DFT results

Ge4 Ti5 in Pnma, no. 62, oxygen interstitial by r2SCAN => binding energy for single-O insertion 2.65 eV, relaxation volume of one O interstitial 8.1 Å³, net cell magnetic moment change ΔM for one added O atom 0.00 Bohr magnetons